First-principles data

crystal  symmetry  system  functional  result
Tl₂TeO₄  C2/c  temperature: 300  r²SCAN  share of the heat-carrying phonons' scattering that is by four-phonon collisions at 300 K by the Boltzmann equation in r2SCAN 13 %; free path beyond which half of the heat is carried at 300 K by the Boltzmann equation in r2SCAN 3.6 nm
CuLaSe₂  P2₁/c  temperature: 300  r²SCAN+rVV10  share of the heat-carrying phonons' scattering that is by four-phonon collisions at 300 K by the Boltzmann equation in r2SCAN 13 %; free path beyond which half of the heat is carried at 300 K by the Boltzmann equation in r2SCAN 28.3 nm
Ac2Br5Cl  Amm2  temperature: 300  r²SCAN+rVV10  share of the heat-carrying phonons' scattering that is by four-phonon collisions at 300 K by the Boltzmann equation in r2SCAN 11 %; free path beyond which half of the heat is carried at 300 K by the Boltzmann equation in r2SCAN 12.9 nm
BiAuAs₆P₈  Pnma  temperature: 300  r²SCAN  share of the heat-carrying phonons' scattering that is by four-phonon collisions at 300 K by the Boltzmann equation in r2SCAN 14 %; free path beyond which half of the heat is carried at 300 K by the Boltzmann equation in r2SCAN 5.9 nm
Na3TaO4  P2/c  temperature: 300  r²SCAN  share of the heat-carrying phonons' scattering that is by four-phonon collisions at 300 K by the Boltzmann equation in r2SCAN 12 %; free path beyond which half of the heat is carried at 300 K by the Boltzmann equation in r2SCAN 20.9 nm
ullmannite-type IrSbSe  -  temperature: 300  r²SCAN  share of the heat-carrying phonons' scattering that is by four-phonon collisions at 300 K by the Boltzmann equation in r2SCAN 2 %; free path beyond which half of the heat is carried at 300 K by the Boltzmann equation in r2SCAN 136.5 nm
SnTiO₄  P2/c  temperature: 300  r²SCAN  share of the heat-carrying phonons' scattering that is by four-phonon collisions at 300 K by the Boltzmann equation in r2SCAN 3 %; free path beyond which half of the heat is carried at 300 K by the Boltzmann equation in r2SCAN 61.6 nm
IrPS  Pmn21  temperature: 300  r²SCAN  share of the heat-carrying phonons' scattering that is by four-phonon collisions at 300 K by the Boltzmann equation in r2SCAN 2 %; free path beyond which half of the heat is carried at 300 K by the Boltzmann equation in r2SCAN 220.4 nm
K3InP2  Ibam  temperature: 300  r²SCAN+rVV10  share of the heat-carrying phonons' scattering that is by four-phonon collisions at 300 K by the Boltzmann equation in r2SCAN 15 %; free path beyond which half of the heat is carried at 300 K by the Boltzmann equation in r2SCAN 13.9 nm
Hg₂GeS₄  P4̄2m  temperature: 300  r²SCAN  share of the heat-carrying phonons' scattering that is by four-phonon collisions at 300 K by the Boltzmann equation in r2SCAN 27 %; free path beyond which half of the heat is carried at 300 K by the Boltzmann equation in r2SCAN 21.0 nm
BeCu₂SiSe₄  I4̄  temperature: 300  r²SCAN  share of the heat-carrying phonons' scattering that is by four-phonon collisions at 300 K by the Boltzmann equation in r2SCAN 12 %; free path beyond which half of the heat is carried at 300 K by the Boltzmann equation in r2SCAN 148.6 nm
MoBa₃O₃N₂  I4cm  temperature: 300  r²SCAN+rVV10  share of the heat-carrying phonons' scattering that is by four-phonon collisions at 300 K by the Boltzmann equation in r2SCAN 16 %; free path beyond which half of the heat is carried at 300 K by the Boltzmann equation in r2SCAN 10.7 nm
RbZnAlP2  I-4m2  -  r²SCAN  share of the heat-carrying phonons' scattering that is by four-phonon collisions at 300 K by the Boltzmann equation in r2SCAN 15 %
AlCoCu₂O₄  P3̄m1  temperature: 300, grain: 20  r²SCAN  share of the heat-carrying phonons' scattering that is by four-phonon collisions at 300 K by the Boltzmann equation in r2SCAN 8 %; free path beyond which half of the heat is carried at 300 K by the Boltzmann equation in r2SCAN 99.5 nm
GaZn₂CuS₄  Pmn2₁  temperature: 300  r²SCAN  share of the heat-carrying phonons' scattering that is by four-phonon collisions at 300 K by the Boltzmann equation in r2SCAN 15 %; free path beyond which half of the heat is carried at 300 K by the Boltzmann equation in r2SCAN 330.7 nm
HfSeS  P3̄m1  temperature: 300  r²SCAN+D4  share of the heat-carrying phonons' scattering that is by four-phonon collisions at 300 K by the Boltzmann equation in r2SCAN 6 %; free path beyond which half of the heat is carried at 300 K by the Boltzmann equation in r2SCAN 77.6 nm
CrRb₃N₃  C2/m  temperature: 300  r²SCAN  share of the heat-carrying phonons' scattering that is by four-phonon collisions at 300 K by the Boltzmann equation in r2SCAN 15 %; free path beyond which half of the heat is carried at 300 K by the Boltzmann equation in r2SCAN 9.3 nm
ZrNaCsF₆  F4̄3m  temperature: 300  r²SCAN  share of the heat-carrying phonons' scattering that is by four-phonon collisions at 300 K by the Boltzmann equation in r2SCAN 22 %; free path beyond which half of the heat is carried at 300 K by the Boltzmann equation in r2SCAN 17.6 nm
hafnium triselenide  P2₁/m  temperature: 300  r²SCAN+D4  share of the heat-carrying phonons' scattering that is by four-phonon collisions at 300 K by the Boltzmann equation in r2SCAN 12 %; free path beyond which half of the heat is carried at 300 K by the Boltzmann equation in r2SCAN 39.4 nm
NaSbB₂O₆  R3̄  temperature: 300  r²SCAN  share of the heat-carrying phonons' scattering that is by four-phonon collisions at 300 K by the Boltzmann equation in r2SCAN 9 %; free path beyond which half of the heat is carried at 300 K by the Boltzmann equation in r2SCAN 54.3 nm
Sn₂PbO₆  Cm  temperature: 300  r²SCAN  share of the heat-carrying phonons' scattering that is by four-phonon collisions at 300 K by the Boltzmann equation in r2SCAN 4 %; free path beyond which half of the heat is carried at 300 K by the Boltzmann equation in r2SCAN 78.4 nm
schiavinatoite (NbBO₄)  -  temperature: 300  r²SCAN  share of the heat-carrying phonons' scattering that is by four-phonon collisions at 300 K by the Boltzmann equation in r2SCAN 2 %; free path beyond which half of the heat is carried at 300 K by the Boltzmann equation in r2SCAN 108.9 nm
AlRb₂B₃O₇  P2₁/c  temperature: 300  r²SCAN  share of the heat-carrying phonons' scattering that is by four-phonon collisions at 300 K by the Boltzmann equation in r2SCAN 31 %; free path beyond which half of the heat is carried at 300 K by the Boltzmann equation in r2SCAN 1.0 nm
CsAgHg3O4  P-42m  temperature: 300  r²SCAN  share of the heat-carrying phonons' scattering that is by four-phonon collisions at 300 K by the Boltzmann equation in r2SCAN 22 %; free path beyond which half of the heat is carried at 300 K by the Boltzmann equation in r2SCAN 4.6 nm
PtCsI₅  C2/m  temperature: 300  r²SCAN+rVV10  share of the heat-carrying phonons' scattering that is by four-phonon collisions at 300 K by the Boltzmann equation in r2SCAN 11 %; free path beyond which half of the heat is carried at 300 K by the Boltzmann equation in r2SCAN 10.3 nm
SnRb₂P₂  Ibam  temperature: 300  r²SCAN  share of the heat-carrying phonons' scattering that is by four-phonon collisions at 300 K by the Boltzmann equation in r2SCAN 16 %; free path beyond which half of the heat is carried at 300 K by the Boltzmann equation in r2SCAN 6.9 nm
Ba₂CN₂Br₂  C2/m  temperature: 300  r²SCAN  share of the heat-carrying phonons' scattering that is by four-phonon collisions at 300 K by the Boltzmann equation in r2SCAN 17 %; free path beyond which half of the heat is carried at 300 K by the Boltzmann equation in r2SCAN 20.1 nm
NaTaB₂O₆  R3̄  temperature: 300  r²SCAN  share of the heat-carrying phonons' scattering that is by four-phonon collisions at 300 K by the Boltzmann equation in r2SCAN 10 %; free path beyond which half of the heat is carried at 300 K by the Boltzmann equation in r2SCAN 26.5 nm
potassium lanthanum fluoride  P4/mmm  temperature: 300  r²SCAN  share of the heat-carrying phonons' scattering that is by four-phonon collisions at 300 K by the Boltzmann equation in r2SCAN 9 %